First-principles data

With rev-vdW-DF2, we obtain for alpha-platinum dioxide (P-3m1, no. 164) a volume of 12 Å³ per atom.